First-principles data

Crystal & Symmetry & System & Theory & Remark & Result \\
\hline
α-quartz SiO$_{2}$ & P3$_{2}$21, no. 154 & complex formed by a substitutional F impurity at the O site and a substitutional F impurity at the O site, charge 0, atom: F with 1 Si at 1.58 Å, part of the defect & r2SCAN ΔSCF & such values missed their lab check, which had only other elements & F 1s core-level shift with respect to F_O in the +1 charge state -3.82 eV; initial-state contribution to the F 1s core-level shift relative to substitutional F on the O site in charge state +1 -4.04 eV; final-state contribution to the F 1s core-level shift relative to F on the O site in charge state +1 0.22 eV \\
clean (0001)-oriented α-Al$_{2}$O$_{3}$ surface & - & F atom (in F4Mo; bonded to Mo; one of 3 alike) of reacted MoF6 (split into F4Mo (on Al and O) and 2 × F (on Al)), adsorbed at an areal density of 0.73/nm² & PBEsol ΔSCF on r2SCAN+rVV10 geometries & not checked against measurements; other products may be lower; less sure, as electrons probably drifted into a level that the hole pulls down & F 1s binding energy shift relative to F bonded to Mo in gas-phase MoF$_{6}$ -3.04 eV \\
amorphous HfO2 with 6.7 OH per nm² & - & F atom (bonded to Mo; one of 5 alike) of intact adsorbed MoF6, coverage 0.84 per nm² & PBEsol ΔSCF on r2SCAN+rVV10 geometries & not checked against measurements; one small patch, and a learned potential made the glass; partly dissociated, with a bond stretched by over 18%; a bond of the surface opens & F 1s binding energy shift relative to F bonded to Mo in gas-phase MoF$_{6}$ -3.80 eV \\
O(2×1)/Mo(110) with threefold-hollow adsorption at θ_O = 0.5 & - & F atom (bonded to Hf, and to Mo of the surface; one of 2 alike) of intact adsorbed HfF4, adsorbed at an areal density of 0.89/nm² & PBEsol ΔSCF on r2SCAN+rVV10 geometries & not checked against measurements & F 1s binding energy plus the adsorbate-free surface's work function minus the 1s binding energy of F bonded to Hf in gaseous HfF$_{4}$ -2.91 eV \\
(2×2)-O/Ru(0001) (0.25 ML, hcp hollow) & - & F atom (in F3S, which has no bond to the surface; bonded to S; one of 3 alike) of reacted SF6 (split into F3S (with no bond to the surface) and 3 × F (on Ru)), adsorbed at an areal density of 0.99/nm² & RPBE ΔSCF on r2SCAN+rVV10 geometries & not checked against measurements; other products may be lower; a charge-transfer final state, so the main line may lie higher & F 1s binding energy plus the adsorbate-free surface's work function minus the 1s binding energy of F bonded to S in gaseous SF$_{6}$ -2.66 eV \\